Calculated properties

arsenic-doped γ-InSe, R3m, with As substituting for 3.12% of the Se atoms (5.3×10²⁰ /cm³), 3D bulk layered phase, charge-neutral ordered dopants, site bonded to 3 In, lower half of its layer along z, undoped r2SCAN+rVV10 cell, 3m dopant site, no spin-orbit
functional: r2SCAN on r2SCAN+rVV10 geometries
remark: not checked against measurements; another form is close in energy, and other methods may prefer it
dopant-induced energy shift of the lowest-lying state split from the valence-band edge: -0.540 eV
spectral weight in the lowest-energy level arising from valence band edge splitting: 9 %
doping-induced shift of the second-lowest sublevel of the split valence band edge: 0.133 eV
second-lowest-sublevel spectral weight of the split valence band edge E_v: 90 %

c-BN:Ge (F-43m) with Ge_N on 3.12% of N sites, 2.7×10²¹ cm⁻³, neutral dopants in a periodic supercell, lattice constants fixed at the undoped r2SCAN values, 3m site symmetry, without SOC
functional: TASK on r2SCAN geometries
remark: not checked against measurements; another form is close in energy, and other methods may prefer it
energy of the lowest majority-spin VBM-derived level relative to the undoped VBM: -0.440 eV
majority-spin VB edge spectral weight in the lowest split component: 72 %
shift of the second-lowest majority-spin VBM-derived level upon doping: 1.790 eV
share of the valence-band-edge spectral weight in its second-lowest split component (majority spin): 9 %
majority-spin doping shift of the third-lowest VBM split level: 1.877 eV
third-lowest split VB-edge level spectral weight, majority spin: 15 %